Calculated properties

At the transition-state theory on r2SCAN+rVV10 (no better than guessing on published processes) level, the initial uptake of (tert-butyl)phosphine with no inhibitor on bare Si(100), with buckled dimers (p(2×2)) versus methylated amorphous SiO2 (a model of SiOCH), with 2.8 Si-CH3 and 1.4 OH per nm² (partial pressure of the precursor: 10 Pa) (remark: this method missed its lab check on sticking probabilities; first steps on ideal surfaces, not a film's selectivity; one patch of a glass that a learned potential made; the slab may have a lower form; this approach missed its lab check on selectivity; uptake on SiOCH may be too low; uptake on bare Si may be too low) shows a log₁₀ of the uptake rate on bare Si relative to that on SiOCH (T = 400 °C) of 21.9.